Pd2Si (space group P-62m), (0001) top surface, current along [11-20], single crystal with fully diffuse surfaces by r2SCAN + a Boltzmann size-effect model (remark: not checked against measurements; its bulk resistivity comes from a calculation that missed its lab check; the phonons aren't converged) => film resistivity ρ at t = 5 nm, T = 295 K 53.4 uOhm cm, film resistivity ρ at t = 10 nm, T = 295 K 38.9 uOhm cm, film resistivity ρ at t = 20 nm, T = 295 K 31.4 uOhm cm
NF3/a-SiO2 with 4.1 surface OH groups per nm², 0.69 intact molecules per nm² by HSE06-D3//r2SCAN+rVV10 (remark: the same calculation in r2SCAN+rVV10 missed its lab check; one small patch, and a learned potential made the glass; the surface is metastable, as it has a lower form; at best metastable, as a reacted form is lower in r2SCAN+rVV10) => E_slab+ads − E_slab − E_ads,free -0.22 eV
gaseous Mo(allyl), name: (allyl)molybdenum by PBE0-D3(BJ)//ωB97X-D3(BJ) => electronic energy difference (sextet minus quartet) 0.30 eV
a-In2O3, In atom (neighbours O at 2.07, 2.10, 2.18, 2.20, 2.35 and 2.49 Å; nearest metal In at 2.94 Å; 3.03 Å from the defect) at interstitial H (charge +1; as a hydroxyl; nearest metals In at 2.6 Å, In at 2.6 Å, In at 2.9 Å, In at 3.0 Å and In at 3.2 Å) by r2SCAN ΔSCF (remark: not checked against measurements; a learned potential made the glass; without the cell's charged background, about 0.2 eV higher per unit of positive charge) => In 3d core-level binding energy shift relative to the In average in the defect-free film 0.35 eV
bare Ru(0001) versus methylated amorphous SiO2 (a model of SiOCH), with 2.8 Si-CH3 and 1.4 OH per nm², initial uptake of bis(ethylcyclopentadienyl)ruthenium after the inhibitor N,N-dimethylaniline (100 Pa; a full layer wherever it stays), precursor at 10 Pa by transition-state theory on rev-vdW-DF2//r2SCAN+rVV10 (no better than guessing on published processes) (remark: this method missed its lab check on sticking probabilities; first steps on ideal surfaces, not a film's selectivity; one patch of a glass that a learned potential made; the limits are for a further step that takes 1 s or no time; the slab may have a lower form; this approach missed its lab check on selectivity; uptake on Ru(0001) is rough; uptake on SiOCH may be too high) => lower bound on log10 of the ratio of uptake rates, Ru(0001) to SiOCH, at 150 °C 5.7, upper end of the range of log10(rate on Ru(0001) / rate on SiOCH) for uptake at 150 °C 8.6
amorphous oxide with a metal composition of In:Ga:Zn = 1:1:2, O atom (bonded to 4 Zn at 1.89 to 2.40 Å), no defects, quench #2 by r²SCAN (remark: such values missed their lab check; a learned potential made the glass) => ¹⁷O quadrupolar coupling constant C_Q 1.06 MHz, EFG tensor asymmetry 0.74
AlF* → Al* + F* on Ir(111) by rev-vdW-DF2 (remark: this method puts whole depositions too far uphill) => reaction energy at infinite separation of the adsorbed species 2.34 eV
Ru (space group Fm-3m, No. 225), Sc_Ru at the (111) CTB by r²SCAN (remark: this method missed its lab check; the reference site may not be converged) => change in fault energy per 1% of sites, estimated for a dilute random solid solution -1.7 mJ/m²